Computed values

formula & system & functional & vibrational zero-point energy [eV] \\
\hline
gaseous NbF5(OMe2)⁺ & doublet, in loosely held pieces, cation of: (dimethyl ether)pentafluoroniobium & ωB97X-D3(BJ) & 2.430 \\
gaseous Fe(C2Me2)(CO)4⁺ & doublet, cation of: (2-butyne)tetracarbonyliron & ωB97X-D3(BJ) & 3.282 \\
gaseous SbCl2(NEtMe) & name: dichloro(ethylmethylamido)antimony & ωB97X-D3(BJ) & 3.094 \\
gaseous CrO2Et2⁺ & doublet, rearranged, cation of: diethyldioxochromium & ωB97X-D3(BJ) & 3.829 \\